Simulation summary

Compound & Space group & Functional & Calculated E$_g$ [eV] \\
\hline
Tl2AuNbO4 & Cm & HSE06 & 2.64 \\